## Mo(110) with 3.6×10¹⁴ cm⁻² Cl adsorbed on the terrace, etch step *MoCl3 + *Cl → MoCl4(g) (the Mo is an adatom, and takes Cl from the terrace), simulation cell with a 1.12 nm² cross-section parallel to the surface
rev-vdW-DF2//r2SCAN+rVV10 results
remark: not checked against measurements; a structure isn't fully relaxed; its electronic state is in doubt
reaction energy with the adsorbed products as the final state: 0.09 eV

## Si2H6* + Cl* → SiH3SiH2* + HCl* over Rh(111) at an Cl precoverage of 6.0 per nm², 1.01 nm² of surface per periodic cell
RPBE//rev-vdW-DF2 results
remark: not checked against measurements; it may split as it lands; a bond is so stretched that an adsorbate may be little more than its pieces; an adsorbed state may be short-lived
ΔE_rxn (species adsorbed separately): -1.50 eV

## surface reaction cyclo[CH(SiH2)CHCHCHCH](ads) → Cp(ads) + SiH2(ads) on tetragonal MoSi2(112) with Si termination
optB88-vdW//rev-vdW-DF2 results
remark: not checked against measurements; the surface itself rearranges
ΔE_rxn (species adsorbed separately): 0.26 eV

## CCCC(CF)O(ads) → CCCC(C)O(ads) + F(ads) on Al-terminated θ-phase CuAl2(001)
r2SCAN+rVV10//rev-vdW-DF2 results
remark: not checked against measurements; the surface itself rearranges
ΔE_rxn (species adsorbed separately): -2.01 eV

## reaction Ru(dmbd)(CO)3* → Ru(CO)3* + dmbd* on Ru(10-11), dmbd: 2,3-dimethylbutadiene
RPBE//rev-vdW-DF2 results
remark: this method puts whole depositions too far uphill; a ligand is bound by another atom than usual
ΔE_rxn (species adsorbed separately): -0.43 eV

## the reaction CN* → C* + N* on Si-terminated CoSi2(111) precovered with 16.1 Si per nm², 1.12 nm² cell
RPBE//rev-vdW-DF2 results
remark: not checked against measurements; the surface itself rearranges; the products may have a lower form, or attract
ΔE_rxn (species adsorbed separately): 1.96 eV

## amorphous SiO2 slab with a surface OH density of 4.1 nm⁻² after a single ligand exchange between Mo(NMe2)4 and O-H* giving O-Mo(NMe2)3* and Me2NH, reaction Mo(NMe2)3* + H2 → MoH(NMe2)2* + HNMe2, cell footprint 1.45 nm²
ωB97M-V//r2SCAN+rVV10 results
remark: not checked against measurements; one patch of a glass that a learned potential made; the slab has a lower form
reaction energy with the products still adsorbed, referenced to the separated reactants: -0.06 eV

## the reaction COOH* → COH* + O* on W(110)
optB88-vdW//rev-vdW-DF2 results
remark: not checked against measurements
ΔE_rxn (species adsorbed separately): -1.67 eV

## cyclo[C(CH2CH3)CH2CH2CH2CH]* → cyclo[C(CH2CH3)CH2CH2CHCH]* + H* on CsCl-type RuSi(110) with mixed Ru/Si termination
rev-vdW-DF2 results
remark: not checked against measurements
ΔE_rxn (species adsorbed separately): 0.27 eV

## hydroxylated monoclinic ZrO2(-111) with 4.5×10¹⁴ cm⁻² bridging OH groups, reaction O-Zr(C5H5)(NMe2)2* + O3 → O-Zr(NMe2)2(C5H5O3)* (oxidant's insertion; following O-H* + ZrCp(NMe2)3 → O-Zr(C5H5)(NMe2)2* + HNMe2; the grafted Zr is bonded to two O of the surface), cell cross-section 1.33 nm² parallel to the surface
HSE06-D3(BJ)//r2SCAN+rVV10 results
remark: not checked against measurements
reaction energy relative to the separated reactants: -1.19 eV

## the reaction Ir(C2H5)Cl2* → IrCl2* + C2H5* on Ir(111)
optB88-vdW//rev-vdW-DF2 results
remark: this method puts whole depositions too far uphill; a bond is so stretched that an adsorbate may be little more than its pieces
ΔE_rxn (species adsorbed separately): -0.23 eV

## GaN(0001), with three Cl for every four top Ga atoms, etch step *GaCl + *N + HF(g) + H2O(g) → *GaCl-F + *N-H + H2O(g) (HF splitting its H-F bond over GaCl and N, with H2O as the proton's relay), four-coordinate nitrogen site, initial bond distances to gallium 1.93, 1.94, 1.95 and 1.98 Å, 1.05 nm² cell
RPBE//r2SCAN+rVV10 results
remark: not checked against measurements; other bonds change too; the polar slab has an unscreened field; the product isn't quite the equation's
energy of the separated products relative to the separated reactants: 1.41 eV
energy change from the separated reactants to the products as adsorbed, desorption not included: 1.24 eV
E_des of the gaseous product: 0.16 eV

## amorphous organosilicate dielectric (SiCOH) with a CH2 bridge fraction of 0.25 (model composition Si32C16O48H32), reaction Si-O + NH3 → Si-NH2 + H-O of one molecule with one Si-O bond, lowest-lying among such bonds considered
PBE0-D3(BJ) on r2SCAN+rVV10 geometries results
remark: the same calculation in r2SCAN+rVV10 missed its lab check on reaction energies; the glass is a bond-switching model
reaction energy ΔE referenced to the isolated molecule and the bare glass, negative if favorable: 0.16 eV

## hydroxylated (-111) surface of monoclinic HfO2, bearing 2.3 terminal and 2.3 bridging OH groups per square nanometre, reaction O-Hf(C5H5)(NMe2)2* + O3 → O-Hf(C5H5)(NMe2)(NMeCH2-OOOH)* (oxidant's insertion; following O-H* + HfCp(NMe2)3 → O-Hf(C5H5)(NMe2)2* + HNMe2; the grafted Hf is bonded to two O of the surface), cell cross-section 1.31 nm² parallel to the surface
RPBE//r2SCAN+rVV10 results
remark: not checked against measurements
reaction energy relative to the separated reactants: -1.36 eV
energy change from the separated reactants to the product, at the best site located: -1.12 eV

## amorphous silicon oxycarbide with 9% C and no H (modelled as Si42C10O64), reaction Si-O + HF → Si-F + H-O of one molecule with one Si-O bond, at one 1.61 Å bond picked as typical, with the attacked Si bonded to 4 O, and the leaving O to 2 Si at an angle of 122° to the bond
r2SCAN on r2SCAN+rVV10 geometries results
remark: the same calculation in r2SCAN+rVV10 missed its lab check on reaction energies; the glass is a bond-switching model; the attacked bond doesn't fully break
reaction energy ΔE referenced to the isolated molecule and the bare glass, negative if favorable: 0.23 eV

## the reaction C2* → 2 C* on Cu(111)
RPBE//rev-vdW-DF2 results
remark: not checked against measurements
ΔE_rxn (species adsorbed separately): 3.19 eV

## clean Si(100)-p(2×2) with buckled dimers, reaction MoO2Cl2 → MoO2Cl* + Cl* (dissociative adsorption), cell cross-section 1.18 nm² parallel to the surface
r2SCAN+rVV10 results
remark: not checked against measurements
reaction energy relative to the separated reactants: -3.75 eV

## SiCl2* ⟶ SiCl* + Cl* at the Si-terminated (011) facet of IrSi (lattice constants b < a < c)
RPBE//rev-vdW-DF2 results
remark: not checked against measurements
ΔE_rxn (species adsorbed separately): -0.24 eV

## the reaction PH3* → PH2* + H* on Si-terminated PtSi(011) (axes b < a < c)
r2SCAN+rVV10//rev-vdW-DF2 results
remark: not checked against measurements
ΔE_rxn (species adsorbed separately): -1.00 eV

## amorphous Al2O3 film surface with an areal OH density of 7.2/nm², reaction [C6H6N]* + GaMe3 → Me* + [C6H6N]GaMe2 (GaMe3 = trimethylgallium) at a full inhibitor layer of aniline (bound by aniline + OH* → C6H6N* + H2O; 4.5 per nm²), cell footprint 1.11 nm²
HSE06-D3(BJ)//r2SCAN+rVV10 results
remark: not checked against measurements; one patch of a glass that a learned potential made; the slab has a lower form
reaction energy to the fully separated products, referenced to the separated reactants: 2.17 eV

## a-MoO3 surface (4.1 OH nm⁻²) representing the native oxide of molybdenum, reaction Ru(tmm)(CO)3 → Ru(tmm)(CO)2* + CO (Ru(tmm)(CO)3 = tricarbonyl(trimethylenemethane)ruthenium) at a full inhibitor layer of (dimethylamino)trimethylsilane (bound by SiMe3(NMe2) + H* → SiC3H9* + C2H7N; 2.7 per nm²), less one molecule per cell,, cell footprint 1.46 nm²
HSE06-D3(BJ)//r2SCAN+rVV10 results
remark: not checked against measurements; one patch of a glass that a learned potential made
reaction energy with the products still adsorbed, referenced to the separated reactants: 0.40 eV
reaction energy to the fully separated products, referenced to the separated reactants: 0.59 eV

## the reaction PF* → F* + P* on Co/Si-terminated CoSi(100)
RPBE//rev-vdW-DF2 results
remark: not checked against measurements
ΔE_rxn (species adsorbed separately): -0.99 eV

## wurtzite-type CoO(0001) surface with a bridging OH coverage of 5.7 nm⁻² (model of the native oxide of Co), reaction AcOH → OAc* + H* (by O-H scission; AcOH = acetic acid), cell footprint 1.40 nm²
rev-vdW-DF2//r2SCAN+rVV10 results
remark: not checked against measurements; this method nearly closes the oxide's gap
reaction energy to the adsorbed products relative to the separated reactants (annealed surface): -1.60 eV

## COH* → OH* + C* on Pt(111)
rev-vdW-DF2 results
remark: not checked against measurements
ΔE_rxn (species adsorbed separately): 1.29 eV

## organosilicate glass (SiCOH) with two methyl groups to three Si (modelled as Si27C18O45H54), reaction Si-CH3 + HCl → Si-Cl + CH4 of one molecule with one Si-CH3 bond, mean over 3 typical bonds
r2SCAN on r2SCAN+rVV10 geometries results
remark: the same calculation in r2SCAN+rVV10 missed its lab check on reaction energies; the glass is a bond-switching model
reaction energy ΔE (from the isolated molecule and bare glass, byproduct released as gas, negative if favorable): -1.08 eV

## reaction Hf(N(CH3)2)N* → HfN* + N(CH3)2* on Hf/N-terminated HfN(100)
r2SCAN+rVV10//rev-vdW-DF2 results
remark: this method puts whole depositions too far uphill; the program warned about an electronic state
ΔE_rxn (species adsorbed separately): 0.68 eV

## amorphous Si3N4, surface groups: 4.3 NH2/nm² + 4.3 NH/nm², reaction N-H* + Hf(NMe2)4 → N-Hf(NMe2)3* + HNMe2 (Hf(NMe2)4 = tetrakis(dimethylamido)hafnium) at a full inhibitor layer of butyltrihydroxysilane (bound by Si(nBu)(OH)3 + NH2* → SiC4H11O3* + NH3; 3.4 per nm²), less one molecule per cell,, cell footprint 1.16 nm²
optB88-vdW//r2SCAN+rVV10 results
remark: not checked against measurements; its edge-sharing tetrahedra may be unusually reactive; one patch of a glass that a learned potential made; the reference layer relaxed to a lower form; the slab has a lower form
reaction energy with the products still adsorbed, referenced to the separated reactants: -0.25 eV

## phosphosilicate glass with one P to eight Si (modelled as Si32P4O74), reaction P-O + H2O → P-OH + H-O of one molecule with one P-O bond, mean over 3 typical bonds
r2SCAN on r2SCAN+rVV10 geometries results
remark: the same calculation in r2SCAN+rVV10 missed its lab check on reaction energies; the glass is a bond-switching model
reaction energy ΔE referenced to the isolated molecule and the bare glass, negative if favorable: 0.29 eV

## CH3OH* ⟶ CH3O* + H* at the Al-terminated (110) facet of γ-phase TiAl
optB88-vdW//rev-vdW-DF2 results
remark: not checked against measurements
ΔE_rxn (species adsorbed separately): -1.31 eV

## hydrogenated amorphous SiC with 42 atomic percent hydrogen (simulated as Si40C44H60), reaction Si-H + H2O → Si-OH + H2 of one molecule with one Si-H bond, lowest-lying among such bonds considered
r2SCAN on r2SCAN+rVV10 geometries results
remark: the same calculation in r2SCAN+rVV10 missed its lab check on reaction energies; the glass is a bond-switching model
reaction energy ΔE (from the isolated molecule and bare glass, byproduct released as gas, negative if favorable): -0.97 eV

## surface decomposition of SiI2N(CH3)2* to SiIN(CH3)2* + I* on the Si termination of NbSi2(10-12)
optB88-vdW//rev-vdW-DF2 results
remark: not checked against measurements
ΔE_rxn (species adsorbed separately): -0.66 eV

## the reaction SiClN(CH3)2* → SiN(CH3)2* + Cl* on Si-terminated C54-TiSi2(111)
r2SCAN+rVV10//rev-vdW-DF2 results
remark: not checked against measurements
ΔE_rxn (species adsorbed separately): 0.40 eV